transition-state theory on r2SCAN+rVV10 gives the etch step (*Si)2(*SiCl)GeCl + Cl2(g) → (*Si)2GeCl2 + *SiCl2 (Cl2 breaking the Ge-Si dimer bond) on Si₀.₅Ge₀.₅(100)-(2×1) with one Cl per dimer atom (four-coordinate germanium site, initial bond distances 2.16 Å to chlorine and 2.40, 2.41 and 2.46 Å to silicon, 1.22 nm² cell) (remark: this method missed its lab check on barriers; a lower path may exist; one random arrangement of the alloy) a log10(rate/s⁻¹) per free site, from the gas at 1 Torr and 25 °C of -15.3, a log10(rate/s⁻¹) per free site, from the gas at 1 Torr and 250 °C of -7.9, a log10(rate/s⁻¹) per free site, from the gas at 1 Torr and 600 °C of -3.8, a log10 of the rate constant (s⁻¹) from the adsorbed state at 25 °C of -8.5 and a log10 of the rate constant (s⁻¹) from the adsorbed state at 250 °C of 0.0.

transition-state theory on r2SCAN+rVV10 gives the etch step (*O)2SiCl2 + HF(g) → (*O)SiCl2F + *OH (HF breaking the Si-O back bond; once the site has reacted with 1 HCl) on OH-terminated amorphous SiO₂ (4.1 OH nm⁻²) (central Si with r(Si–O) = 1.60, 1.61 Å and r(Si–Cl) = 2.02, 2.04 Å before reaction, scissile bond 1.61 Å, A_cell = 1.45 nm²) (remark: this method missed its lab check on barriers; one patch of a glass that a learned potential made; one site of one small amorphous model; the surface is metastable, as it has a lower form) a log10(r/s⁻¹) for barrier crossing per vacant site from the gas at 1 Torr and 250 °C of -4.5, a log10(r/s⁻¹) for barrier crossing per vacant site from the gas at 1 Torr and 600 °C of -1.8, a log10 of the rate constant in s⁻¹ for reaction from the adsorbed state at 25 °C of -10.7, a log10 of the rate constant in s⁻¹ for reaction from the adsorbed state at 250 °C of -0.9 and a log10 of the rate constant in s⁻¹ for reaction from the adsorbed state at 600 °C of 4.3.

transition-state theory on r2SCAN+rVV10 predicts that the reaction SiH4(g) + Cl* → SiH3* + HCl(g) (exchange with a surface group; the two bonds swap partners) at a surface Si atom that is rebonded to a step on Cl-covered Si(001)-2×1 with rebonded SB steps (4.73 nm² cell) (remark: not checked against measurements) has a log10(rate/s⁻¹) per free site from the gas at 1 Torr, 400 °C of -8.8, a log10(rate/s⁻¹) per free site from the gas at 1 Torr, 600 °C of -6.0, a log10(rate/s⁻¹) per free site from the gas at 1 Torr, 800 °C of -4.1, a log10(rate/s⁻¹) per free site from the gas at 1 Torr, 1000 °C of -2.8 and a log10 of the rate constant in s⁻¹ from the adsorbed state at 400 °C of -1.1.